DFT results

Crystal & Symmetry & Method & Result \\
\hline
Sr$_{2}$HgO$_{2}$At$_{2}$ & C2/m & r2SCAN+rVV10 & EFG asymmetry (At) 0.04 \\
LaPtZn$_{4}$ & Pmma & DFT-r2SCAN & EFG asymmetry (La) 0.25; EFG tensor eigenvalue V$_{zz}$ for Pt 15.5 ×10²¹ V/m²; EFG asymmetry (Pt) 0.37 \\